First-principles data

Task: estimate the r²SCAN+rVV10 result for C$_{5}$H$_{11}$F$_{4}$N$_{2}$P (P-1).
Answer: electric field gradient V$_{zz}$ at P -11.9 ×10²¹ V/m² and asymmetry parameter of the electric field gradient at P 0.01

Q: What does r2SCAN give for Co$_{5}$InLa$_{12}$ (Immm)?
A: The electric field gradient V$_{zz}$ at In is 1.49 ×10²¹ V/m², the asymmetry parameter of the electric field gradient at In is 0.39, the modulus of the indium nuclear quadrupole coupling e²Qq/h is 27.8 MHz and the highest NQR transition frequency for In is 4.57 MHz.

Task: estimate the r²SCAN+rVV10 result for As$_{4}$LaTh$_{3}$ (Cmmm).
Answer: electric field gradient V$_{zz}$ at La -0.60 ×10²¹ V/m², asymmetry parameter of the electric field gradient at La 0.43, modulus of the lanthanum nuclear quadrupole coupling e²Qq/h 2.98 MHz and highest NQR transition frequency for La 0.626 MHz

Q: What does r2SCAN give for NbNi$_{14}$Sc (P4/mmm)?
A: The electric field gradient V$_{zz}$ at Sc is -0.10 ×10²¹ V/m², the asymmetry parameter of the electric field gradient at Sc is 0.00, the modulus of the scandium nuclear quadrupole coupling e²Qq/h is 0.551 MHz, the highest NQR transition frequency for Sc is 0.118 MHz, the electric field gradient V$_{zz}$ at Nb is -0.99 ×10²¹ V/m² and the asymmetry parameter of the electric field gradient at Nb is 0.00.

Q: What does r2SCAN give for ThGa2 (I41/amd)?
A: The electric field gradient V$_{zz}$ at Th is -1.71 ×10²¹ V/m², the asymmetry parameter of the electric field gradient at Th is 0.00, the modulus of the thorium nuclear quadrupole coupling e²Qq/h is 128 MHz, the highest NQR transition frequency for Th is 38.5 MHz, the electric field gradient V$_{zz}$ at Ga is -2.25 ×10²¹ V/m² and the asymmetry parameter of the electric field gradient at Ga is 0.19.

Q: What does r2SCAN give for AsNdPd (P6$_{3}$/mmc)?
A: The electric field gradient V$_{zz}$ at As is -6.87 ×10²¹ V/m², the asymmetry parameter of the electric field gradient at As is 0.00, the modulus of the arsenic nuclear quadrupole coupling e²Qq/h is 51.6 MHz and the highest NQR transition frequency for As is 25.8 MHz.

Q: What does r2SCAN give for HfZn5 (P-62m)?
A: The electric field gradient V$_{zz}$ at Hf is 10.3 ×10²¹ V/m², the asymmetry parameter of the electric field gradient at Hf is 0.00, the modulus of the hafnium nuclear quadrupole coupling e²Qq/h is 838 MHz and the highest NQR transition frequency for Hf is 180 MHz.

Q: What does r2SCAN give for beta-AgBiSe$_{2}$?
A: The electric field gradient V$_{zz}$ at Se is 0.22 ×10²¹ V/m² and the asymmetry parameter of the electric field gradient at Se is 0.00.

Task: estimate the r²SCAN+rVV10 result for BaBi$_{2}$CdCs$_{2}$ (Pmc2$_{1}$).
Answer: electric field gradient V$_{zz}$ at Ba 4.29 ×10²¹ V/m², asymmetry parameter of the electric field gradient at Ba 0.31, modulus of the barium nuclear quadrupole coupling e²Qq/h 24.5 MHz, highest NQR transition frequency for Ba 12.4 MHz, electric field gradient V$_{zz}$ at Cd -3.70 ×10²¹ V/m² and asymmetry parameter of the electric field gradient at Cd 0.76

Q: What does r2SCAN give for B$_{4}$Co$_{11}$Pr$_{3}$ (P6/mmm)?
A: The electric field gradient V$_{zz}$ at B is -0.11 ×10²¹ V/m², the asymmetry parameter of the electric field gradient at B is 0.00, the modulus of the boron nuclear quadrupole coupling e²Qq/h is 0.108 MHz and the highest NQR transition frequency for B is 0.054 MHz.

Task: estimate the r²SCAN+U result for buetschliite-type K$_{2}$MnO$_{6}$Se$_{2}$.
Answer: electric field gradient V$_{zz}$ at K -0.84 ×10²¹ V/m², asymmetry parameter of the electric field gradient at K 0.00, modulus of the potassium nuclear quadrupole coupling e²Qq/h 1.23 MHz, highest NQR transition frequency for K 0.615 MHz, electric field gradient V$_{zz}$ at Mn -1.02 ×10²¹ V/m² and asymmetry parameter of the electric field gradient at Mn 0.01

Task: estimate the r2SCAN result for Ir$_{6}$NbV (P-6m2).
Answer: electric field gradient V$_{zz}$ at Nb -3.36 ×10²¹ V/m², asymmetry parameter of the electric field gradient at Nb 0.00, modulus of the niobium nuclear quadrupole coupling e²Qq/h 26.0 MHz, highest NQR transition frequency for Nb 4.33 MHz, electric field gradient V$_{zz}$ at V -1.59 ×10²¹ V/m² and asymmetry parameter of the electric field gradient at V 0.00

Q: What does r²SCAN+rVV10 give for CaMgTe$_{2}$ (R-3m)?
A: The electric field gradient V$_{zz}$ at Ca is -0.163 ×10²¹ V/m², the asymmetry parameter of the electric field gradient at Ca is 0.00, the modulus of the calcium nuclear quadrupole coupling e²Qq/h is 0.160 MHz, the highest NQR transition frequency for Ca is 0.034 MHz, the electric field gradient V$_{zz}$ at Mg is 0.117 ×10²¹ V/m² and the asymmetry parameter of the electric field gradient at Mg is 0.00.

Task: estimate the r2SCAN result for Pd5TeSe8 (Cm).
Answer: electric field gradient V$_{zz}$ at Te 27.2 ×10²¹ V/m² and asymmetry parameter of the electric field gradient at Te 0.09

Task: estimate the r2SCAN result for Pd8Au2Te (Immm).
Answer: electric field gradient V$_{zz}$ at Te 15.7 ×10²¹ V/m² and asymmetry parameter of the electric field gradient at Te 0.24

Task: estimate the r2SCAN result for Ag$_{3}$GaMg$_{3}$Zn$_{2}$ (P-62m).
Answer: electric field gradient V$_{zz}$ at Mg -0.41 ×10²¹ V/m², asymmetry parameter of the electric field gradient at Mg 0.28, modulus of the magnesium nuclear quadrupole coupling e²Qq/h 1.99 MHz, highest NQR transition frequency for Mg 0.587 MHz, electric field gradient V$_{zz}$ at Ag -3.21 ×10²¹ V/m² and asymmetry parameter of the electric field gradient at Ag 0.74

Task: estimate the r2SCAN result for Ga$_{2}$S$_{3}$TeZn (P1).
Answer: electric field gradient V$_{zz}$ at Zn -1.20 ×10²¹ V/m², asymmetry parameter of the electric field gradient at Zn 0.82, modulus of the zinc nuclear quadrupole coupling e²Qq/h 3.54 MHz, highest NQR transition frequency for Zn 0.964 MHz, electric field gradient V$_{zz}$ at Te -30.6 ×10²¹ V/m² and asymmetry parameter of the electric field gradient at Te 0.57

Q: What does r2SCAN give for Al$_{9}$BaRh (P6$_{3}$/mmc)?
A: The electric field gradient V$_{zz}$ at Ba is -2.06 ×10²¹ V/m², the asymmetry parameter of the electric field gradient at Ba is 0.00, the modulus of the barium nuclear quadrupole coupling e²Qq/h is 11.7 MHz, the highest NQR transition frequency for Ba is 5.87 MHz, the electric field gradient V$_{zz}$ at Rh is -0.95 ×10²¹ V/m² and the asymmetry parameter of the electric field gradient at Rh is 0.00.

Task: estimate the r2SCAN result for As$_{2}$CaPd$_{2}$ (P4/nmm).
Answer: electric field gradient V$_{zz}$ at Ca 0.38 ×10²¹ V/m², asymmetry parameter of the electric field gradient at Ca 0.00, modulus of the calcium nuclear quadrupole coupling e²Qq/h 0.370 MHz and highest NQR transition frequency for Ca 0.079 MHz

Task: estimate the r²SCAN+U result for AgBiNiF6 (P-31c).
Answer: electric field gradient V$_{zz}$ at Ni 0.38 ×10²¹ V/m², asymmetry parameter of the electric field gradient at Ni 0.00, modulus of the nickel nuclear quadrupole coupling e²Qq/h 1.50 MHz, highest NQR transition frequency for Ni 0.750 MHz, electric field gradient V$_{zz}$ at F -6.43 ×10²¹ V/m² and asymmetry parameter of the electric field gradient at F 0.41

Q: What does r2SCAN give for AlBTa$_{2}$ (P6$_{3}$/mmc)?
A: The electric field gradient V$_{zz}$ at Ta is 13.2 ×10²¹ V/m², the asymmetry parameter of the electric field gradient at Ta is 0.00, the modulus of the tantalum nuclear quadrupole coupling e²Qq/h is 1015 MHz, the highest NQR transition frequency for Ta is 218 MHz, the electric field gradient V$_{zz}$ at Al is -4.17 ×10²¹ V/m² and the asymmetry parameter of the electric field gradient at Al is 0.00.

Q: What does r²SCAN+rVV10 give for Sb$_{4}$ScY$_{2}$Zr (P2/m)?
A: The electric field gradient V$_{zz}$ at Sc is 0.43 ×10²¹ V/m², the asymmetry parameter of the electric field gradient at Sc is 0.93, the modulus of the scandium nuclear quadrupole coupling e²Qq/h is 2.30 MHz, the highest NQR transition frequency for Sc is 0.448 MHz, the electric field gradient V$_{zz}$ at Zr is 1.21 ×10²¹ V/m² and the asymmetry parameter of the electric field gradient at Zr is 0.24.

Task: estimate the r²SCAN+rVV10 result for Br$_{3}$KLiTl (P2$_{1}$/m).
Answer: electric field gradient V$_{zz}$ at K 0.91 ×10²¹ V/m², asymmetry parameter of the electric field gradient at K 0.60, modulus of the potassium nuclear quadrupole coupling e²Qq/h 1.33 MHz, highest NQR transition frequency for K 0.703 MHz, electric field gradient V$_{zz}$ at Li 0.048 ×10²¹ V/m² and asymmetry parameter of the electric field gradient at Li 0.90

Q: What does r²SCAN+rVV10 give for Bi$_{5}$Pd$_{2}$Sr$_{5}$ (C2/m)?
A: The electric field gradient V$_{zz}$ at Pd is 9.86 ×10²¹ V/m², the asymmetry parameter of the electric field gradient at Pd is 0.22, the modulus of the palladium nuclear quadrupole coupling e²Qq/h is 157 MHz and the highest NQR transition frequency for Pd is 46.8 MHz.

Q: What does r2SCAN give for MoPd$_{6}$Sn (P4/mmm)?
A: The electric field gradient V$_{zz}$ at Mo is -1.25 ×10²¹ V/m², the asymmetry parameter of the electric field gradient at Mo is 0.00, the modulus of the molybdenum nuclear quadrupole coupling e²Qq/h is 0.666 MHz, the highest NQR transition frequency for Mo is 0.200 MHz, the electric field gradient V$_{zz}$ at Sn is -0.81 ×10²¹ V/m² and the asymmetry parameter of the electric field gradient at Sn is 0.00.

Q: What does r2SCAN give for CsEuF$_{6}$Rb$_{2}$ (C2/m)?
A: The electric field gradient V$_{zz}$ at Cs is -7.67 ×10²¹ V/m², the asymmetry parameter of the electric field gradient at Cs is 0.13, the modulus of the cesium nuclear quadrupole coupling e²Qq/h is 0.636 MHz, the highest NQR transition frequency for Cs is 0.136 MHz, the electric field gradient V$_{zz}$ at Rb is 3.57 ×10²¹ V/m² and the asymmetry parameter of the electric field gradient at Rb is 0.99.

Q: What does r²SCAN+U give for F$_{9}$Li$_{4}$V$_{2}$ (P-3c1)?
A: The electric field gradient V$_{zz}$ at V is 5.08 ×10²¹ V/m², the asymmetry parameter of the electric field gradient at V is 0.00, the modulus of the vanadium nuclear quadrupole coupling e²Qq/h is 6.39 MHz and the highest NQR transition frequency for V is 1.37 MHz.

Q: What does r2SCAN give for Rh$_{4}$Sc$_{5}$Zn (P4/mmm)?
A: The electric field gradient V$_{zz}$ at Zn is 2.23 ×10²¹ V/m², the asymmetry parameter of the electric field gradient at Zn is 0.00, the modulus of the zinc nuclear quadrupole coupling e²Qq/h is 6.57 MHz and the highest NQR transition frequency for Zn is 1.97 MHz.

Task: estimate the r2SCAN result for Mg$_{2}$O$_{6}$Rb$_{2}$Te (C2/m).
Answer: electric field gradient V$_{zz}$ at Rb -13.5 ×10²¹ V/m², asymmetry parameter of the electric field gradient at Rb 0.16, modulus of the rubidium nuclear quadrupole coupling e²Qq/h 43.7 MHz, highest NQR transition frequency for Rb 21.9 MHz, electric field gradient V$_{zz}$ at Mg 1.22 ×10²¹ V/m² and asymmetry parameter of the electric field gradient at Mg 0.31

Task: estimate the r2SCAN result for Ga$_{2}$Pd$_{3}$Sr (P6/mmm).
Answer: electric field gradient V$_{zz}$ at Sr 3.80 ×10²¹ V/m², asymmetry parameter of the electric field gradient at Sr 0.00, modulus of the strontium nuclear quadrupole coupling e²Qq/h 28.1 MHz, highest NQR transition frequency for Sr 4.68 MHz, electric field gradient V$_{zz}$ at Pd -5.65 ×10²¹ V/m² and asymmetry parameter of the electric field gradient at Pd 0.55

Q: What does r2SCAN give for ZrRuC (P-62m)?
A: The electric field gradient V$_{zz}$ at Zr is -1.42 ×10²¹ V/m², the asymmetry parameter of the electric field gradient at Zr is 0.43, the modulus of the zirconium nuclear quadrupole coupling e²Qq/h is 6.04 MHz, the highest NQR transition frequency for Zr is 1.75 MHz, the electric field gradient V$_{zz}$ at Ru is 1.58 ×10²¹ V/m² and the asymmetry parameter of the electric field gradient at Ru is 0.57.

Task: estimate the r2SCAN result for Au$_{2}$Cu$_{2}$Ge (C2/m).
Answer: electric field gradient V$_{zz}$ at Cu 1.85 ×10²¹ V/m², asymmetry parameter of the electric field gradient at Cu 0.82, modulus of the copper nuclear quadrupole coupling e²Qq/h 9.86 MHz, highest NQR transition frequency for Cu 5.46 MHz, electric field gradient V$_{zz}$ at Ge -4.96 ×10²¹ V/m² and asymmetry parameter of the electric field gradient at Ge 0.48